Within r2SCAN+rVV10, Ce dopant on the Hf site at the 180° (100) domain wall in orthorhombic Pca2_1 HfO2 (tetragonal pattern reversed, polar layers in register, charge 0, defect at (0, 0, 0) in the non-polar parent cell, one defect per 51 Å² of wall) (remark: not checked against measurements) is found to have an Eb to the domain wall (positive if attractive) of 0.285 eV and an abs(E_domain 1 − E_domain 2) of the defect of 0.003 eV. Within PBEsol on r2SCAN+rVV10 geometries, N dopant on the O site at the 180° (010) domain wall in orthorhombic Pca2_1 ZrO2 (no sign change of the tetragonal X2⁻ mode, polar layers in register, net charge -1, defect at fractional position (0.25, 0.75, 0.25) of the nonpolar parent, O site with CN = 3, wall area 54 Å² per defect) (remark: not checked against measurements; the wall slides freely from some places; uncorrected for its images' field, which can attract the wall) is found to have an Eb to the domain wall (positive if attractive) of 0.381 eV.